Computed values

With PET-OMat-S (machine-learned potential), we obtain for a Cd$_{Al}$ center in rhombohedral In$_{2}$AlGaO$_{6}$ in R3, no. 146 (1 in 4) an energy of substitution of 5.80 eV.
With HSE06 hybrid DFT, we obtain for ScBi2SbTe6 in Cm a calculated energy gap of 0.96 eV.
With HSE03, we obtain for a 2D sheet of I-copper tungsten sulfide (2 layers) a calculated smallest valence-to-conduction band gap at the same k-point of 2.687 eV.
Calculations on Hf3ZrSn4S16 in P2/m with PET-MAD-S 1.6+D3(BJ) (machine-learned potential) yield a volume per atom of 23.0 Å³ per atom.
As measured, ZnS (phase not stated) has an ionisation energy of 7.5 eV. Calculations on the (10-10) surface of 6H-ZnS in P63mc (10.9 Å film) with GGA-PBEsol yield an ionization potential of 5.14 eV.
Calculations on the (0001) surface plane of ilmenite cobalt titanium trioxide (14.0 Å film) with PBE0 yield a maximum site-projected spin moment of 2.599 Bohr magnetons.
With r²SCAN+rVV10, we obtain for a 2D sheet of trigonal PbBr$_{2}$ (plumbous bromide) in P3m1, no. 156 (2 layers) a CBM depth below vacuum of 4.15 eV.
With GGA-PBE, we obtain for F substituting for O in NaCuO2 in C2/m (16.7% F) a lattice parameter b of 2.819 Å, a unit cell dimension c of 6.169 Å, an average of the 2 shortest interatomic distances from the doping site of 2.036 Å and an atomic volume change ΔΩ/Ω$_{0}$ of 1.318 %.